| crystal | space group | system | method | distance between the B-P neighbours that the load stretches most (at 38.5% shear strain) [Å] |
|---|---|---|---|---|
| boron phosphide (BP) | F-43m, #216 | under (111)[1-10] shear, all other stress components relaxed | r²SCAN | 2.256 |